DFT results

Formula & Space group & Case & Theory & Remark & Result \\
\hline
beta-InSe & P63/mmc, hexagonal & at 0.5 GPa & r2SCAN+D3(BJ) & - & lowest optical phonon at the zone centre (negative if imaginary) 19.23 cm⁻¹ \\
trigonal BaMnZnF6 & P312, trigonal & - & MACE-MPA-0 (machine-learned potential) & - & lowest optical phonon at the zone centre (negative if imaginary) 56.14 cm⁻¹ \\
NbIr2Al & Fm-3m & - & PET-OMAD-S (machine-learned potential) & - & lowest optical phonon at the zone centre (negative if imaginary) 35.85 cm⁻¹ \\
orthorhombic Pd2AgSn & Pmmm, orthorhombic & - & PET-MAD-S 1.6 (machine-learned potential) & - & lowest optical phonon at the zone centre (negative if imaginary) 57.12 cm⁻¹ \\
trigonal ordered Ga0.5In0.5CrO4 & P-3m1, trigonal & - & DFT (PBEsol) & - & lowest optical phonon at the zone centre (negative if imaginary) -36.79 cm⁻¹; mean electronic relative permittivity 5.194; long-wavelength refractive index (mean over directions) 2.279 \\
In4B2As5Sb & P3m1 & - & DFT (PBEsol) & - & lowest optical phonon at the zone centre (negative if imaginary) 19.42 cm⁻¹ \\
orthorhombic W3C & Pnma, orthorhombic & - & PET-OMat-S (machine-learned potential) & - & lowest optical phonon at the zone centre (negative if imaginary) 16.20 cm⁻¹ \\
rhombohedral As2S2Se & R3m, rhombohedral & - & rev-vdW-DF2 & - & lowest optical phonon at the zone centre (negative if imaginary) 56.39 cm⁻¹ \\
tetragonal Pt5PbP & P4/mmm, tetragonal & - & GAM & - & lowest optical phonon at the zone centre (negative if imaginary) 61.27 cm⁻¹ \\
rhombohedral BaCoNi3O8 & R-3m, rhombohedral & - & r2SCAN meta-GGA & - & lowest optical phonon at the zone centre (negative if imaginary) -466.5 cm⁻¹ \\
MgP2 & Cmce & - & SevenNet-l3i5 (machine-learned potential) & - & lowest optical phonon at the zone centre (negative if imaginary) 72.17 cm⁻¹ \\
rhombohedral MgTiBr6 & R-3, rhombohedral & - & DFT (PBEsol) & - & lowest optical phonon at the zone centre (negative if imaginary) 60.51 cm⁻¹ \\
orthorhombic MnOBr & Pmmn, orthorhombic & - & rVV10 & - & lowest optical phonon at the zone centre (negative if imaginary) -160.1 cm⁻¹ \\
hexagonal AlB2 & P6/mmm, hexagonal & - & vdW-DF3-opt2 & - & lowest optical phonon at the zone centre (negative if imaginary) 281.7 cm⁻¹ \\
wurtzite HgTe & - & - & PET-MAD-S 1.6+D3(BJ) (machine-learned potential) & - & lowest optical phonon at the zone centre (negative if imaginary) 20.41 cm⁻¹ \\
orthorhombic B3P2As & Pmm2, orthorhombic & at 4 GPa & DFT (PBEsol) & - & lowest optical phonon at the zone centre (negative if imaginary) 145.9 cm⁻¹ \\
LiSeAsTe & Cm & - & optPBE-vdW & - & lowest optical phonon at the zone centre (negative if imaginary) 51.38 cm⁻¹ \\
rhombohedral LaScAl2O6 & R32, rhombohedral & - & SevenNet-l3i5 (machine-learned potential) & - & lowest optical phonon at the zone centre (negative if imaginary) -198.0 cm⁻¹ \\
rhombohedral Li3PtPd8 & R-3m, rhombohedral & - & DFT (PBEsol) & - & lowest optical phonon at the zone centre (negative if imaginary) 37.52 cm⁻¹ \\
trigonal Cu2SnP2 & P-3m1, trigonal & - & PET-MAD-S 1.6 (machine-learned potential) & - & lowest optical phonon at the zone centre (negative if imaginary) 81.67 cm⁻¹ \\
anti-CdCl2-type Cs2O & R-3m & +1.5% biaxial strain in the (0001) plane & PET-OMat-S (machine-learned potential) & - & lowest optical phonon at the zone centre (negative if imaginary) 50.13 cm⁻¹ \\
LiNi2 & Fd-3m & - & DFT (PBEsol) & - & lowest optical phonon at the zone centre (negative if imaginary) 105.3 cm⁻¹ \\
hexagonal Ta4Nb3 & P6/mmm, hexagonal & - & PET-MAD-S 1.6 (machine-learned potential) & - & lowest optical phonon at the zone centre (negative if imaginary) 84.38 cm⁻¹ \\
tetragonal ordered TaW0.8Mo0.2 & P4/mmm, tetragonal & - & HSE06 hybrid DFT & - & lowest optical phonon at the zone centre (negative if imaginary) 31.90 cm⁻¹ \\
rhombohedral Ba2PBr & R-3m, rhombohedral & - & PBEsol+D3(BJ) & - & lowest optical phonon at the zone centre (negative if imaginary) 83.36 cm⁻¹ \\
orthorhombic BaCaCdSb2 & Cmc21, orthorhombic & - & PET-OMAD-S (machine-learned potential) & - & lowest optical phonon at the zone centre (negative if imaginary) 47.85 cm⁻¹ \\
cubic TiRhCoPb & F-43m, cubic & - & HSE06 hybrid DFT & not the ground state & lowest optical phonon at the zone centre (negative if imaginary) 164.3 cm⁻¹ \\
Mg2BeCd2HgSe6 & Pm & - & PET-OMat-S (machine-learned potential) & - & lowest optical phonon at the zone centre (negative if imaginary) 24.69 cm⁻¹ \\
rhombohedral Cu3AuS2 & R32, rhombohedral & - & r2SCAN meta-GGA & - & lowest optical phonon at the zone centre (negative if imaginary) 26.28 cm⁻¹ \\
LiMgPtAs & F-43m & - & DFT (PBEsol) & - & lowest optical phonon at the zone centre (negative if imaginary) 58.04 cm⁻¹ \\
orthorhombic PtCoNiSi6 & Imm2, orthorhombic & - & MACE-MPA-0 (machine-learned potential) & - & lowest optical phonon at the zone centre (negative if imaginary) 77.27 cm⁻¹ \\
tetragonal BaSr2Ti3O9 & P4/mmm, tetragonal & +3% biaxial strain in the (100) plane & DFT (PBEsol) & - & lowest optical phonon at the zone centre (negative if imaginary) -257.1 cm⁻¹; mean electronic relative permittivity 6.588; long-wavelength refractive index (mean over directions) 2.567 \\